DFT results

compound & space group & system & method & result \\
\hline
W₂MoTiTe₈ & P3m1, trigonal & - & rev-vdW-DF2 & heat of formation -0.23 eV per atom \\
Co₄PtNi₃ & C2/m, monoclinic & -0.75% biaxial strain in the (100) plane & PBEsol & density of states N(E) averaged over approximately E_F ± 0.2 eV 1.129 states/eV per atom; near-E_F spin polarization -69.36 %; maximum local spin moment 1.820 μ_B; E_strain 2.428 meV/atom; mean in-plane stress (negative in compression) -4.001 GPa \\